PBEsol predicts that Al₃B₃As₄Sb₂ in P3m1, trigonal has a reflectance (589 nm) of 35.60 %, an index of refraction at 589 nm of 3.884, an extinction coefficient κ (λ = 589 nm) of 0.520, an index of refraction at 193 nm of 1.125 and an extinction coefficient κ (λ = 193 nm) of 2.723. G0W0+BSE gives TaAlPb₂O₆ in P4/mmm, tetragonal a reflectance (589 nm) of 18.59 % and an index of refraction at 589 nm of 2.516. PBEsol gives TiGe2 in Pnma (remark: doubtful: the cells may differ in a second way, such as a distortion that only some of them made, so their differences needn't come from the stated change) a reflectance (589 nm) of 54.91 %, an index of refraction at 589 nm of 4.132, an extinction coefficient κ (λ = 589 nm) of 3.212, an index of refraction at 193 nm of 1.147 and an extinction coefficient κ (λ = 193 nm) of 3.078. TPSS predicts that ZrSi₂ in Cmcm, orthorhombic (+2.25% uniaxial strain along [100]) has a reflectance (589 nm) of 54.65 %, an index of refraction at 589 nm of 4.378, an extinction coefficient κ (λ = 589 nm) of 3.113, an index of refraction at 193 nm of 1.462 and an extinction coefficient κ (λ = 193 nm) of 2.973. In the lab, unstrained ZrSi2 (Cmcm) shows a refractive index of 3.544. PBEsol predicts that PbCdSeTe in P4/nmm, tetragonal (at 1 GPa) (remark: doubtful) has a reflectance (589 nm) of 59.68 %, an index of refraction at 589 nm of 5.194 and an extinction coefficient κ (λ = 589 nm) of 3.628. r2SCAN predicts that rhombohedral perovskite CuLaO₃ has a reflectance (589 nm) of 43.42 %, an index of refraction at 589 nm of 1.219, an extinction coefficient κ (λ = 589 nm) of 1.922, an index of refraction at 193 nm of 1.964 and an extinction coefficient κ (λ = 193 nm) of 1.051. r2SCAN predicts that TiHfP in P6̄2m, hexagonal (+1% uniaxial strain along [11-20], other dimensions held) has a reflectance (589 nm) of 61.54 %, an index of refraction at 589 nm of 3.021, an extinction coefficient κ (λ = 589 nm) of 3.905, an index of refraction at 193 nm of 2.322 and an extinction coefficient κ (λ = 193 nm) of 2.067. SCAN+rVV10 gives ZrPtGe2 in P4/nmm a reflectance (589 nm) of 64.94 %, an index of refraction at 589 nm of 3.335, an extinction coefficient κ (λ = 589 nm) of 4.388, an index of refraction at 193 nm of 1.597 and an extinction coefficient κ (λ = 193 nm) of 2.136. SG4 predicts that B19 PtTi in Pmma, orthorhombic (+3% uniaxial strain along [010]) has a reflectance (589 nm) of 49.21 %, an index of refraction at 589 nm of 3.362, an extinction coefficient κ (λ = 589 nm) of 2.729, an index of refraction at 193 nm of 1.454 and an extinction coefficient κ (λ = 193 nm) of 2.500. rMS-RPBEl gives TiMo2S2Se4 in P3m1 a reflectance (589 nm) of 39.40 %, an index of refraction at 589 nm of 4.210, an extinction coefficient κ (λ = 589 nm) of 0.803, an index of refraction at 193 nm of 1.304 and an extinction coefficient κ (λ = 193 nm) of 2.095. MS-PBEl predicts that YO₂ in I4₁/amd, tetragonal has a reflectance (589 nm) of 50.91 %, an index of refraction at 589 nm of 0.459, an extinction coefficient κ (λ = 589 nm) of 1.269, an index of refraction at 193 nm of 1.994 and an extinction coefficient κ (λ = 193 nm) of 0.034. LAK predicts that YCaSe₂ in R3̄m, rhombohedral has a reflectance (589 nm) of 8.655 %, an index of refraction at 589 nm of 1.093, an extinction coefficient κ (λ = 589 nm) of 0.637, an index of refraction at 193 nm of 2.519 and an extinction coefficient κ (λ = 193 nm) of 1.639. PBEsol gives In₆N₃P₂As in Pmm2, orthorhombic a reflectance (589 nm) of 43.40 %, an index of refraction at 589 nm of 4.010, an extinction coefficient κ (λ = 589 nm) of 1.799, an index of refraction at 193 nm of 1.268 and an extinction coefficient κ (λ = 193 nm) of 1.992. PBEsol gives VHfTa₂C₃ in Cm, monoclinic a reflectance (589 nm) of 51.91 %, an index of refraction at 589 nm of 3.588 and an index of refraction at 193 nm of 1.915. rev-vdW-DF2 gives TaSn₂VTe₇Se in Pm, monoclinic (at 4 GPa) a reflectance (589 nm) of 50.97 %, an index of refraction at 589 nm of 3.073, an extinction coefficient κ (λ = 589 nm) of 2.912, an index of refraction at 193 nm of 1.174 and an extinction coefficient κ (λ = 193 nm) of 2.148. PBEsol gives Ir₂FeCr in P2/m, monoclinic a reflectance (589 nm) of 68.03 %, an index of refraction at 589 nm of 5.128 and an index of refraction at 193 nm of 0.894. PBEsol predicts that Rb₂SbSeCl₅ in I4mm, tetragonal has a reflectance (589 nm) of 11.91 %, an index of refraction at 589 nm of 2.047, an extinction coefficient κ (λ = 589 nm) of 0.102, an index of refraction at 193 nm of 2.018 and an extinction coefficient κ (λ = 193 nm) of 0.999. r2SCAN gives LiCo₂Zr₂ in Immm, orthorhombic a reflectance (589 nm) of 54.66 %, an index of refraction at 589 nm of 3.266, an extinction coefficient κ (λ = 589 nm) of 3.257, an index of refraction at 193 nm of 0.867 and an extinction coefficient κ (λ = 193 nm) of 2.256. rSCAN predicts that Al₂Ag₅ in I4/mmm, tetragonal (at 2.5 GPa) has a reflectance (589 nm) of 67.20 %, an index of refraction at 589 nm of 1.708, an extinction coefficient κ (λ = 589 nm) of 3.674, an index of refraction at 193 nm of 1.004 and an extinction coefficient κ (λ = 193 nm) of 1.300. LAK gives Ti2PSb in P63/mmc (+1% uniaxial strain along [11-20]) a reflectance (589 nm) of 42.55 %, an index of refraction at 589 nm of 3.277, an extinction coefficient κ (λ = 589 nm) of 2.126, an index of refraction at 193 nm of 1.726 and an extinction coefficient κ (λ = 193 nm) of 2.335. PBEsol gives In₂AuPdZr₂Mg₂ in P4̄m2, tetragonal a reflectance (589 nm) of 46.81 %, an index of refraction at 589 nm of 3.010, an extinction coefficient κ (λ = 589 nm) of 2.560, an index of refraction at 193 nm of 1.124 and an extinction coefficient κ (λ = 193 nm) of 2.513. OFR2 predicts that Al2Zr2TeSe in P4mm (+2% biaxial strain in the (110) plane) has a reflectance (589 nm) of 57.48 %, an extinction coefficient κ (λ = 589 nm) of 3.423, an index of refraction at 193 nm of 1.197 and an extinction coefficient κ (λ = 193 nm) of 2.442. BEEF-vdW gives CoRu₄V₅ in P4/mmm, tetragonal (remark: doubtful) a reflectance (589 nm) of 65.66 %, an index of refraction at 589 nm of 4.911, an extinction coefficient κ (λ = 589 nm) of 4.718, an index of refraction at 193 nm of 0.815 and an extinction coefficient κ (λ = 193 nm) of 2.549. r2SCAN gives SnY₄GeSe₂ in P2/m, monoclinic (on the lattice of Sc4SnGeSe2) a reflectance (589 nm) of 41.00 %, an index of refraction at 589 nm of 2.741, an extinction coefficient κ (λ = 589 nm) of 2.142, an index of refraction at 193 nm of 2.039 and an extinction coefficient κ (λ = 193 nm) of 1.622.